We ran SevenNet-l3i5 (machine-learned potential) on cubic Mn2PdIn [F-43m] and found that its G_VRH is 19.20 GPa, its polycrystalline Young's modulus (Hill) is 54.40 GPa, its c11 is 109.5 GPa, its c12 is 109.0 GPa, its c44 is 62.66 GPa and its isotropic Poisson ratio (VRH) is 0.417.